When InBPSb (P222_1) is calculated with optPBE-vdW (remark: doubtful: it relaxed to a cell whose proportions differ from the given one's by over 8%), the theoretical VBM–CBM gap is 0.0 eV.
When ScPbIO6 (P312) is calculated with mBJ, the optical reflectivity at a wavelength of 589 nm is 9.943 %, the refractive index at a wavelength of 589 nm is 1.921, the extinction coefficient κ (λ = 589 nm) is 0.000, the refractive index at a wavelength of 193 nm is 2.335 and the extinction coefficient κ (λ = 193 nm) is 0.648.
We ran PBEsol on NbSe (P6_3/mmc) (on the lattice of NbS) and found that its Debye temperature derived from elastic moduli is 486.2 K.
When Mg2PbHg4Te7 (R3m) (on the lattice of Mg2CdHg4Te7) is calculated with HSE06, the mean NN distance is 2.804 Å and the mean bond length between the Pb site and its 4 nearest neighbours is 3.087 Å.
We ran BLYP on Ba2IrPtO6 (Fm-3m) and found that its ΔHf is -1.6 eV/atom.
We ran HSE06 on LiSr2RuO6 (I4/m) and found that its volume per atom is 12 Å3/atom.
When Pb3SnSe4 (Cmmm) is calculated with GFN1-xTB (tight binding), the bulk modulus B is 99 GPa.
When ordered Hf0.8Ti0.2SeTe (P3m1) is calculated with r2SCAN-L, the density of electronic states g(E) within roughly 0.4 eV on either side of the Fermi level is 0.284 states/eV per atom.
When CsNa2Bi (Pmmn) is calculated with PBEsol, the density of electronic states g(E) within roughly 0.2 eV on either side of the Fermi level is 0.141 states/eV per atom, the Voigt–Reuss–Hill shear modulus is 6.22 GPa, the E_Hill is 15.80 GPa, the polycrystalline Poisson's ratio ν (Hill average) is 0.271, the polycrystalline longitudinal sound velocity is 2.209 km/s and the S-wave velocity of the polycrystalline material is 1.239 km/s.
When HfTi2SnS8 (P3m1) is calculated with B3PW91, the theoretical VBM–CBM gap is 1.5 eV.
When YWO4 (Cmmm) (+1.5% biaxial strain in the (010) plane) is calculated with SevenNet-l3i5 (machine-learned potential), the volume per atom is 14 Å3/atom.
When NiO (Fm-3m) (+0.8% biaxial strain in the (001) plane) is calculated with r²SCAN (remark: not the ground state), the crystal density is 6.678 g/cm^3, the mean NN distance is 2.083 Å, the minimum distance from Ni to its nearest neighbors is 2.083 Å, the first-shell Ni bond distance (max.) is 2.111 Å and the out-of-plane strain normal to (001) is -0.537 %. In the lab, unstrained NiO (Fm-3m) shows a density of 6.8 g/cm³ (theoretical density).
We ran LDA on Pt2Zn (Fd-3m) and found that its density of electronic states g(E) within roughly 0.2 eV on either side of the Fermi level is 1.017 states/eV per atom.
We ran SCC-DFTB+LJ (tight binding) on C26H34N4 (P-1) (at 1 GPa) (remark: doubtful) and found that its electron band mass is 6.75 m_e.
We ran PBEsol on Mn5In (Cmmm) (+1% uniaxial strain along [010]) and found that its net magnetic moment μ is 0.6 μ_B/atom.
When Y2Mn2Ga2B (C2/m) (+1% biaxial strain in the (100) plane) is calculated with r²SCAN, the first-shell Ga bond distance (max.) is 2.584 Å and the out-of-plane strain normal to (100) is -0.677 %.